Calculated properties

We ran PBE+D3(BJ) on Mo2S2SeTe (space group P3m1) (+3% biaxial strain in the (0001) plane) (remark: without LO-TO splitting) and found that its maximum zone-center phonon frequency (no LO-TO splitting) is 414 cm-1.